Within HSE06, a vacant C site near the interface of SiO2 on 4H-SiC(1-100) (4H-SiC region, 1.2 Å from interface no. 2, 4 Si in the site's first coordination shell) (remark: one site in one model; the carrier is trapped on other atoms nearby; involves a charge that breaks a bond of the interface's own; this method missed its lab check) is found to have an effective correlation energy U (charge -1) of -0.32 eV.

The etch step (*O)3Si(NH2) + HCl(g) → (*O)3SiCl + NH3(g) (HCl replacing NH2) on α-cristobalite SiO2(101) with 4.9 single silanols per nm² (1.63 nm² cell) was studied in HSE06-D3(BJ)//r2SCAN+rVV10 with a ωB97M-V cluster correction (remark: not checked against measurements; a proton is already shared or passed in the adsorbed state), where its adsorption energy before reaction (negative if bound) equals -0.74 eV.

C2H5 adsorbed on Al/Ru-terminated RuAl(110) (surface cell area 1.01 nm²) was studied in RPBE//rev-vdW-DF2 (remark: not checked against measurements), where its mean formation energy per adsorbate (1.0 per nm², against CH4(g) and H2(g)) equals 1.69 eV, its mean formation energy per adsorbate (2.0 per nm², against CH4(g) and H2(g)) equals 1.68 eV, its mean formation energy per adsorbate (3.0 per nm², against CH4(g) and H2(g)) equals 1.70 eV, its mean formation energy per adsorbate (3.9 per nm², against CH4(g) and H2(g)) equals 1.71 eV, its mean formation energy per adsorbate (4.9 per nm², against CH4(g) and H2(g)) equals 1.95 eV and its mean formation energy per adsorbate (5.9 per nm², against CH4(g) and H2(g)) equals 2.06 eV.

Within r2SCAN+rVV10, the band of the symmetric W-C stretch of C bonded to O and three W (one mode per cell) at the reacting site after the step Mo(CO)6 → Mo(CO)5* + CO* on uncovered (110) face of tungsten (cell area 1.1 nm²) (remark: not checked against measurements; the product may have lower forms) is found to have an infrared intensity (per cell, field normal to the surface) of 0.2 km/mol.

a Ga-site vacancy close to the Al2SiO5/GaN(0001) interface (distance from interface 1 3.5 Å, within GaN, (0001) Ga-face in contact with Al2SiO5) was studied in HSE06 (remark: one site in one model; shallow levels aren't counted; the defect moves or rebonds away from this site; includes a wider rearrangement of the stack), where its stable charge with the Fermi level at the VBM of GaN equals 4 e and its stable charge with the Fermi level at the CBM of GaN equals -3 e.

The 24 In atoms in amorphous In-Zn mixed oxide with a molar In-to-Zn ratio of 1:2 (no defects, quench #4) was studied in r2SCAN with semicore states (remark: such values missed their lab check, which had only other elements; a learned potential made the glass), where its mean size of the quadrupole coupling C_Q of ¹¹⁵In (over all) equals 196 MHz, its mean size of the quadrupole coupling C_Q of ¹¹⁵In (over the 14 bonded to 5 O) equals 185 MHz and its mean size of the quadrupole coupling C_Q of ¹¹⁵In (over the 10 bonded to 6 O) equals 211 MHz.

Within PBE0-D3(BJ)/SMD//B3LYP-D4, the aqueous cleavage of the Sn-N bond of Sn(OH)3-NHSn(OH)3 (a cluster model of the oxidised surface of a nitride of Sn) by OH⁻ (3 further explicit waters, etchant at 1 mol/L, hydrolysis) (remark: this method missed its lab check; the metal has fewer neighbors than in many solids, so may react far more easily than its film; the metal may hold too few waters; ωB97M-V's barriers on metals are below measured ones; forms with a further bridge, which can be much lower, were left out) is found to have a Gibbs energy barrier at 25 °C (largest rise from the reactants or any minimum reached first) of 61.2 kJ/mol and a log10 of the Eyring rate per bond in s⁻¹ (25 °C, 1 mol/L of etchant) of 2.1.

Within RPBE ΔSCF on r2SCAN+rVV10 geometries, an Al atom (in C4H10AlO; bonded to O and C, and to 2 Al of the surface) of the adsorbed product of the step AlMe2(OiPr) → AlMe(OiPr)* + Me* on uncovered (111) face of aluminum (at a coverage of 0.91/nm²) (remark: its lab check passed, but had no case like this; the product may have lower forms) is found to have a core-level Al 2p3/2 binding energy (from the Fermi level, calibrated to one measured line) of 73.00 eV and a core-level Al 2p3/2 binding-energy shift (relative to the substrate's own line) of 0.35 eV.